Calculated properties

compound	space group	method	result
ordered SrTe$_{0.25}$Se$_{0.75}$	Imma	GLLB-SC	theoretical band gap E$_{g}$ 4.02 eV
Sn$_{4}$Te$_{3}$SeH$_{4}$I$_{4}$	R3m	rVV10	lowest zone-centre optic mode frequency (negative when imaginary) -101.2 1/cm